iridarsenite (IrAs2) was studied in PET-OMAD-S (machine-learned potential), where its shear modulus (Hill average) equals 94.04 GPa, its Young's modulus (Hill average) equals 234.2 GPa, its Poisson's ratio (Hill average) equals 0.245, its longitudinal speed of sound in a polycrystal equals 5.075 km/s, its transverse speed of sound in a polycrystal equals 2.948 km/s and its elastic Debye temperature equals 375.1 K. Within HSE06 hybrid DFT, Cu2BaO3 [#65] is found to have a shear modulus (Hill average) of 44.02 GPa, a Young's modulus (Hill average) of 114.1 GPa, a Poisson's ratio (Hill average) of 0.296, a longitudinal speed of sound in a polycrystal of 5.132 km/s, a transverse speed of sound in a polycrystal of 2.761 km/s and an elastic Debye temperature of 372.4 K. Al2Ga2BN5 [#44] was studied in MACE-MPA-0 (machine-learned potential), where its shear modulus (Hill average) equals 96.19 GPa, its Young's modulus (Hill average) equals 249.3 GPa, its Poisson's ratio (Hill average) equals 0.296, its Vickers hardness (empirical estimate) equals 14.53 GPa, its longitudinal speed of sound in a polycrystal equals 8.524 km/s and its transverse speed of sound in a polycrystal equals 4.590 km/s. Within PET-MAD-S 1.6 (machine-learned potential), BiLi3Se3S [#8] is found to have a shear modulus (Hill average) of 10.94 GPa, a Young's modulus (Hill average) of 28.95 GPa, a Poisson's ratio (Hill average) of 0.323, a longitudinal speed of sound in a polycrystal of 3.181 km/s, a transverse speed of sound in a polycrystal of 1.626 km/s and an elastic Debye temperature of 185.4 K. Within PET-OMat-S (machine-learned potential), InPt4Ba [#216] is found to have a shear modulus (Hill average) of 32.27 GPa, a Young's modulus (Hill average) of 88.80 GPa, an elastic constant C11 of 164.9 GPa, an elastic constant C12 of 96.15 GPa, an elastic constant C44 of 30.95 GPa and a Poisson's ratio (Hill average) of 0.376. WZn2MgN4 [#121] was studied in DFT (PBEsol), where its shear modulus (Hill average) equals 63.15 GPa, its Young's modulus (Hill average) equals 166.1 GPa, its elastic constant C11 equals 214.9 GPa, its elastic constant C12 equals 119.4 GPa and its elastic constant C13 equals 122.1 GPa. Within PET-OMAD-S (machine-learned potential), sulvanite-type Cu3VTe4 [P-43m] is found to have a shear modulus (Hill average) of 14.19 GPa, a Young's modulus (Hill average) of 36.67 GPa, an elastic constant C11 of 48.01 GPa, an elastic constant C12 of 20.03 GPa, an elastic constant C44 of 14.33 GPa and a Poisson's ratio (Hill average) of 0.292. Within DFT (PBEsol), Lu2Sc4TaO12 [P1] is found to have a shear modulus (Hill average) of 70.40 GPa, a Young's modulus (Hill average) of 185.6 GPa, a highest zone-centre vibration of the computed cell of 774.9 cm⁻¹, an energy of mixing from Sc6TaO12 and Lu6TaO12 in the R-3 structure of 5.520 meV/atom, a Poisson's ratio (Hill average) of 0.318 and a longitudinal speed of sound in a polycrystal of 6.252 km/s.